Calculated properties

r2SCAN on HSE06 geometries run on zinc-blende gallium arsenide in F-43m, cubic, O_{As}–As_{Ga}, charge 0, spin 1/2, about C3v symmetry, nucleus: As with 3 Ga at 2.45 to 2.48 Å and 1 As at 2.49 Å, 2.49 Å from the atom with the most spin, mean of 3 alike (remark: this charge is never the stable one; the cell is far too small for this state) finished: eQV_zz/h at the ⁷⁵As nucleus = 104 MHz, net spin within the atom's Voronoi cell = 0.032 electrons
PBEsol run on perovskite-phase SrTiO3 with Na occupying 1 of the Sr sites and Ta occupying 1 of the Ti sites in 8 formula units, one quasirandom supercell, unstressed, monoclinic Cm, pseudocubic a ≤ b ≤ c, single domain at T = 0 K under constant strain (remark: the same calculation in r2SCAN+rVV10 missed its lab check; seems to include a switch that may be irreversible; the cell is polar, so this may be a frozen ferroelectric's response; omits the quantum motion that keeps real SrTiO3 non-polar) finished: relative permittivity ε_r in the c direction from the D–E chord between ±1 MV/cm = 236, induced polarization at 1 MV/cm in the stiffer direction along the c axis = 8.73 μC cm⁻², energy-storage density W at E = 1 MV/cm (E ∥ c, stiffer polarity) = 3.91 J/cm³, electric polarisation induced by a 1 MV/cm field in the more polarisable sense of the c axis = 32.84 μC cm⁻², stored energy density at 1 MV/cm along c (softer field polarity) = 7.21 J/cm³
r²SCAN run on amorphous oxide of In and Ga in the atomic ratio 3:1, O atom (bonded to 4 In; 1.98 Å from the defect) at interstitial H (charge +1; as a hydroxyl; nearest metals In at 2.7 Å, In at 2.7 Å, In at 2.8 Å, In at 2.9 Å and In at 3.0 Å) (remark: such values missed their lab check; a learned potential made the glass; includes a lasting rearrangement of the glass) finished: NQCC C_Q for ¹⁷O = -2.57 MHz, η (EFG) = 0.54
harmonic transition-state theory on r2SCAN+rVV10//rev-vdW-DF2 run on dissociation of adsorbed MoO2Cl2 into adsorbed MoO2Cl and Cl on C2H5-precovered Mo(110) (3.6 C2H5 per nm²), 1.12 nm² surface supercell (remark: the same calculation in rev-vdW-DF2 missed its lab check on clean surfaces' barriers; the layer rearranges into a higher form than its reference, and a lower one may exist; it may split as it lands; no saddle, and the path may rise further; may be too fast, as any rise to the separated fragments isn't counted) finished: log10 of the forward rate coefficient in s⁻¹ at 200 °C = 9.9, log10 of the forward rate coefficient in s⁻¹ at 300 °C = 10.5, log10 of the forward rate coefficient in s⁻¹ at 400 °C = 10.8
r2SCAN-D4//ωB97X-D3(BJ) run on the product complex of the gas-phase ligand exchange HfI4 + Ga(CH3)3 → Hf(CH3)I3 + Ga(CH3)2I, singlet (remark: not checked against measurements) finished: enthalpy relative to the separated reactants at 298 K = -41.7 kJ/mol
PBEsol run on HfSi2 (hafnium disilicide) in Cmcm, orthorhombic, C49 (axes c < a < b), relaxed uniaxial tension in the [010] direction finished: σ_true at 15% tensile strain = 17.2 GPa, σ_true at 17.5% tensile strain = 18.7 GPa, σ_true at 20% tensile strain = 19.5 GPa, σ_true at 21.4% tensile strain = 19.6 GPa, σ_true at 22.5% tensile strain = 19.5 GPa, σ_true at 23.8% tensile strain = 19.2 GPa
ωB97M-V/SMD//B3LYP-D4 run on the aqueous cleavage of the Sn-N bond of SnF3-NHSn(OH)3 (a cluster model of the oxidised surface of a nitride of Sn) by HF with H3O⁺, 3 further explicit waters, etchant at 1 mol/L, its parts already together, a path on which the metal first binds the new group (remark: this method missed its lab check; the metal has fewer neighbors than in many solids, so may react far more easily than its film; the metal may hold too few waters; ωB97M-V's barriers on metals are below measured ones; forms with a further bridge, which can be much lower, were left out) finished: free energy of activation ΔG_act (25 °C, max. rise from reactants or any prior minimum) = 88.1 kJ/mol, log10 of the Eyring rate constant per bond (s⁻¹) at 25 °C and 1 M preassociated etchant = -2.6
r2SCAN on r2SCAN+rVV10 geometries run on phosphosilicate glass (PSG) with P:Si = 1:8 (Si32P4O74 model), reaction Si-O + CH3OH → Si-OCH3 + H-O of one molecule with one Si-O bond, breaking one 1.63 Å bond picked so that both TS and product lie low in energy, where the target Si has 4 bonds to O and the outgoing O has 2 to Si meeting at 126° (remark: barely checked against measurements; the glass is a bond-switching model; probably about 0.2 eV too low, to judge by coupled cluster on molecules) finished: E(TS) − E(free molecule) − E(empty glass) = 0.58 eV, activation energy relative to the molecule's lowest-energy state next to the bond = 0.71 eV
r2SCAN+rVV10 run on a free-standing (0001) film of 7 cation layers cut from wurtzite (P63mc) GaN, 2×2 cell, with 3 × (OH⁻ added on the positive face and H⁺ added on the negative face), doped with 1 Y for Ga per 35 Å² cell, dopants in the middle layers (remark: not checked against measurements; sensitive to the arrangement of H; its sign can depend on which middle layer the dopants took) finished: doping-induced change in the vacuum level difference (positive polar surface minus negative polar surface) = -0.11 eV
B3LYP-D4/C-PCM run on water-solvated Si(CH2CH2CF3)(CH3)2-OSiH3, before the bond indicated by the dash is attacked finished: Si(central)–O(leaving) bond length = 1.668 Å
ωB97M-V/SMD//B3LYP-D4 run on GeH(GeH3)2-H + Cl2 reaction (Ge–H oxidation, aqueous, Ge cluster model), etchant conc. 1 M, single-step oxidation, 3 added explicit H₂O (remark: this method missed its lab check; no saddle was found, so a constrained structure stands in for it) finished: electronic energy of the transition state relative to the separated reactants (Ge-Cl forms, H-O forms, Ge-H breaks, Cl-Cl breaks and H transfer) = -20.9 kJ/mol
r²SCAN run on zinc-blende GaP in F-43m, Nb on Ga's site, net spin 1 μB at charge +1 and 2 μB at charge 0 (remark: this method missed its lab check) finished: trap level E_t − E_v (+/0) = 0.31 eV, trap depth E_c − E_t (+/0) = 1.54 eV
r2SCAN-D4//ωB97X-D3(BJ) run on gas-phase dissociative electron attachment e⁻ + Mg(OH)(hfac) → Mg(OH)⁻ + hfac, hfac: hexafluoroacetylacetonato (remark: not checked against measurements) finished: thermodynamic threshold (T = 0 K) = 4.26 eV
r²SCAN run on InAlP2 (P-4m2) with Si on 12.5% of the In sites (1.4×10²¹ cm⁻³), ordered alloy, periodic array of neutral dopants, at the undoped r2SCAN lattice (remark: the same calculation in HSE06 missed its lab check) finished: change in the electron optical mass on including SOC (rigid bands of the undoped host filled with as many electrons) = 1 %
HSE06 + one-dimensional multiphonon theory run on zinc-blende Si0.5Ge0.5, Au_{Si}, ordered-alloy cell, N↑ − N↓ equivalent to 0 μB with defect charge -1 and 1 μB with defect charge -2 (remark: the spin is unsure; the same atoms are lower as another defect; such values missed their lab check badly, and real capture can be far faster) finished: σ_n (direct multiphonon, 300 K, q = -1) = 3.4e-17 cm², σ_n (direct multiphonon, 150 K, q = -1) = 2e-17 cm², σ_n (direct multiphonon, 450 K, q = -1) = 4e-17 cm², electron capture coefficient C_n at room temperature by direct multiphonon capture, initial charge state -1 = 7e-10 cm³/s, apparent activation energy for thermally activated electron capture, from σ_n(T) near 300 K, capture at charge -1 = 0.01 eV
rev-vdW-DF2 run on clean alpha-Al2O3 (1-102), ordered monolayer of the thiol C12H26S (R-SH → RS* + H*, R = dodecyl, H* on a surface anion), 2.74 molecules/nm², 2 per cell (remark: this kind of calculation missed its lab check) finished: height of the monolayer's topmost atom above that of the uncoated surface, excluding hydrogen atoms = 9.7 Å
TASK run on V_O–2H complex near the Al2O3/GaN(0001) interface, Ga-face (0001) GaN/a-Al2O3 interface 1, 2.7 Å into the Al2O3 (remark: one site in one model; shallow levels aren't counted; the passivant doesn't stay bonded at the defect; includes a wider rearrangement of the stack) finished: stable charge state at the VBM of GaN = 4 e, q (E_F at GaN CBM) = 0.00 e
HSE06 on r2SCAN geometries run on amorphous oxide of In and Ga in the atomic ratio 1:5, In atom (bonded to 6 O; 3.52 Å from the defect) at interstitial H (charge -1; as H on metal; nearest metals Ga at 1.5 Å, Ga at 2.2 Å, Ga at 2.6 Å, Ga at 3.2 Å and Ga at 3.3 Å) (remark: such values missed their lab check, which had only other elements; a learned potential made the glass; usually not the lowest form at this charge) finished: ¹¹⁵In quadrupole coupling C_Q (eQV_zz/h) = 202 MHz
PBEsol run on OH-terminated α-cristobalite SiO2(101) with 4.9 single Si-OH groups per nm², band of the O-H stretch of hydrogen-bonded OH bonded to Si (the lower in wavenumber of 2 such; one mode per cell) at the reacting site before the step Sn-O-H* + HfCl4 → Sn-O-HfCl3* + HCl (earlier: SnCl4 binds at O-H and loses Cl as HCl, then H2O replaces the grafted group's Cl with OH, releasing HCl (three times)), 1.6 nm² supercell (remark: not checked against measurements; rough, from few k-points) finished: absolute IR intensity A per cell (E ∥ surface, both directions summed) = 2100 km/mol
RPBE-D3//r2SCAN+rVV10 run on C2H6 on bare beta-Si3N4(0001), coverage 0.67 per nm², reacted: split into C2H5 (on Si) and H (on N), 1 C-H bond opened (remark: not checked against measurements; the surface is metastable, as it has a lower form; other products may be lower) finished: adsorption energy with surface reaction, referenced to the gas-phase molecule (exothermic negative) = -1.75 eV
RPBE//rev-vdW-DF2 run on iPr-dad adsorbed on Al-terminated NiAl(100), iPr-dad: 1,4-diisopropyl-1,4-diazabutadiene (remark: the same calculation in rev-vdW-DF2 missed its lab check on binding energies) finished: Gibbs free energy change on adsorption (harmonic) at 200 °C and 10 Pa = -0.55 eV, Gibbs free energy change on adsorption (harmonic) at 300 °C and 10 Pa = -0.23 eV, Gibbs free energy change on adsorption (harmonic) at 400 °C and 10 Pa = 0.09 eV
r²SCAN run on monoclinic HfO2 in P21/c, Al on Hf's site next to Zr on Hf's site, charge -1 (remark: such values missed their lab check) finished: O 1s binding energy shift relative to defect-free bulk in the initial-state approximation (single atom 3.1 Å from the defect centre) = -0.48 eV, O 1s binding energy shift relative to defect-free bulk in the initial-state approximation (single atom 3.2 Å from the defect centre) = -0.88 eV, O 1s binding energy shift relative to defect-free bulk in the initial-state approximation (single atom 3.5 Å from the defect centre) = -0.46 eV, O 1s binding energy shift relative to defect-free bulk in the initial-state approximation (single atom 3.8 Å from the defect centre) = -0.18 eV, O 1s binding energy shift relative to defect-free bulk in the initial-state approximation (single atom 3.9 Å from the defect centre) = -0.34 eV, O 1s binding energy shift relative to defect-free bulk in the initial-state approximation (single atom 4.1 Å from the defect centre) = -0.22 eV
r2SCAN + transition-state theory with a kT/h prefactor run on a Si dangling bond (backed by two Ge and one Si) near the interface of HfO2/SiO2 on Si0.75Ge0.25(001) strained to Si, 0.6 Å into the Si0.75Ge0.25 from interface 4, the lower (001) face of Si0.75Ge0.25 against SiO2, total charge 0, reaction: Si-F → bare Si + F in a nearby bond (remark: one path at one site in one model; more than one step, with one saddle converged; not checked against measurements) finished: log₁₀ of the forward reaction rate constant, s⁻¹, at 125 °C = -17.2, log₁₀ of the forward reaction rate constant, s⁻¹, at 400 °C = -4.7, log10 of the reverse rate in s⁻¹ at 125 °C = 4.7, log10 of the reverse rate in s⁻¹ at 400 °C = 8.3
HSE06 on r2SCAN geometries run on amorphous mixed oxide of indium, gallium and zinc in the atomic proportions 1:4:1, Ga atom (bonded to 5 O; 2.56 Å from the defect) at interstitial H (charge -1; as a hydroxyl; nearest metals Ga at 2.4 Å, Ga at 2.6 Å, Zn at 2.7 Å, Ga at 2.8 Å and In at 3.0 Å) (remark: such values missed their lab check; a learned potential made the glass; it may ionize in a larger cell; metals trap two of the electrons, and in HSE06 such forms are almost never as stable as charge +1) finished: nuclear quadrupole coupling constant C_Q of ⁷¹Ga = 14.8 MHz
HSE06 run on monoclinic zirconium dioxide in P2_1/c, monoclinic, Pd_{Zr}, charge +2, spin 1, about C1 symmetry, nucleus: Zr with 7 O at 2.03 to 2.33 Å, 2.33 Å from the atom with the most spin (remark: a lower, rearranged state exists) finished: net spin within the atom's Voronoi cell = -0.021 electrons, s-projected spin magnetization within the atom's PAW sphere = -0.004 electrons, atomic p spin population ρ_p (PAW sphere) = -0.001 electrons, d-orbital spin population in the atom's PAW sphere = -0.015 electrons
r²SCAN run on heavily selenium-doped GaSb (F-43m, 1.1×10²¹ dopant atoms/cm³ on 6.25% of the antimony sites), neutral dopants in a periodic supercell, lattice constants fixed at the undoped r2SCAN+rVV10 values, without SOC (remark: not checked against measurements) finished: spectral weight of the unfolded band at the Fermi surface = 63 %, contribution of selenium orbitals to the band on the Fermi surface (FS) = 6.9 %, projection of the pristine host band onto the atom the dopant replaces, at the Fermi surface = 3.3 %
rev-vdW-DF2 run on SiF2I2* dissociation to SiFI2* + F* over Si-terminated HfSi(210) (lattice constants b < c < a) (remark: not checked against measurements; an adsorbate has partly split) finished: reaction energy for separately adsorbed reactants and products = -0.84 eV
r²SCAN run on zinc-blende indium phosphide in F-43m, cubic, Ru_{In}, spin-polarized, total moment 1 μB at charge state 0 and 2 μB at charge state -1 (remark: one charge would lose its carrier to a band; from an extrapolated curve; such barriers missed their lab check, and real ones can be far lower) finished: ΔE_b for hole capture, q = -1 (classical, from potential energy curves along the configuration coordinate) = 1.43 eV
r2SCAN+rVV10 run on bare wurtzite ZnO(10-10), etch step *ZnF + HF(g) → *ZnF-F + H (on 1 O), where F is shared with Zn (HF splitting its H-F bond; once the site has reacted with 1 HF), 1.34 nm² cell finished: length of the new zinc–fluorine bond in the reaction product = 2.05 Å
r²SCAN run on Nb2N (diniobium nitride) in P-31m, trigonal, Ge_{Nb} (remark: not checked against measurements) finished: Ge impurity formation energy, referenced to bulk Ge and bulk Nb = 3.12 eV
PBEsol on HSE06 geometries run on 4H-silicon carbide, N_{C}–Cl_{C}, 4H polytype, charge -1, spin 1/2, on the hexagonal site of C and the hexagonal site of C, about C1 symmetry, nucleus: Si with 4 C at 1.88 to 1.90 Å, 2.68 Å from the atom with the most spin finished: net spin within the atom's Voronoi cell = 0.055 electrons
r²SCAN run on Si-for-Ta substitution at the (10-12) twin interface in WC-type TaN, solute swapped for a Ta atom 0.1 Å from the plane of the boundary, one per 0.69 nm² of boundary area (remark: not checked against measurements) finished: energy of the segregated solute minus that of the solute on a substitutional site in bulk TaN = -1.47 eV